{"formula": "Hf4 Ru3 Zn1", "sg": "P4/mmm", "xc": "DFT (LDA)", "remark": "doubtful: it includes the strain energy of another functional's geometry", "energy of formation [eV per atom]": -0.6}
{"formula": "Cu1 Pt2 Zn1", "sg": "I4/mmm", "xc": "DFT-r2SCAN", "elastic constant C13 [GPa]": 182.1, "elastic constant C33 [GPa]": 213.1, "elastic constant C44 [GPa]": 90.86, "Poisson's ratio (Hill average)": 0.360, "longitudinal speed of sound in a polycrystal [km/s]": 4.266, "transverse speed of sound in a polycrystal [km/s]": 1.993}
{"formula": "CoIr3", "sg": "Pm-3m", "case": "-2.4% biaxial strain in the (001) plane", "xc": "DFT-PBEsol", "volume [Å³ per atom]": 13}
{"formula": "PtIrNiSi3", "sg": "Pm", "xc": "r2SCAN+rVV10", "calculated band gap [eV]": 0.0}